scalar-relativistic r2SCAN gives an isolated neutral Mg–I atom pair (spin treatment: unrestricted, state: lowest found) a total spin squared ⟨S²⟩ at an interatomic distance of 1.8 Å of 0.75, a total spin squared ⟨S²⟩ at an interatomic distance of 2 Å of 0.75, a total spin squared ⟨S²⟩ at an interatomic distance of 2.2 Å of 0.75 and a total spin squared ⟨S²⟩ at an interatomic distance of 2.4 Å of 0.75.
HSE06 hybrid DFT gives ZrO2:Ge (P21/c monoclinic, Ge on 12.5% of cation sites) with the dopants filling neighbouring cation layers in turn, the layers normal to the b axis of the polar phase (fully relaxed Zr28Ge4O64 supercell) (remark: not checked against measurements) a minimum pseudocubic lattice parameter of 5.090 Å, a middle pseudocubic lattice parameter of 5.118 Å and a longest cell edge in the pseudocubic setting of 5.357 Å.
ωB97M-V//PBE0-D3(BJ) gives the gas-phase reaction SiMe3(NMe2) → SiMe3 + NMe2 (remark: not checked against measurements) a bond dissociation enthalpy at 298 K of 403.3 kJ mol⁻¹, a ΔG (298 K, 1 bar) of 348 kJ mol⁻¹, a ΔG (500 K, 1 bar) of 310 kJ mol⁻¹ and a ΔG (700 K, 1 bar) of 273 kJ mol⁻¹.
harmonic transition-state theory on RPBE//rev-vdW-DF2 predicts that H loss from adsorbed CH3C(CH)(CH2)NH2 to give CH3C(C)(CH2)NH2* and H* on β-Mo2N(001) with Mo/N termination has a base-10 logarithm of the forward reaction rate constant in s⁻¹ at 200 °C of 10.6, a base-10 logarithm of the forward reaction rate constant in s⁻¹ at 300 °C of 11.1, a base-10 logarithm of the forward reaction rate constant in s⁻¹ at 400 °C of 11.4 and a log₁₀(k_−1/s⁻¹), reverse step, per site with θ = 1 for each reacting adsorbate, T = 300 °C of 7.9.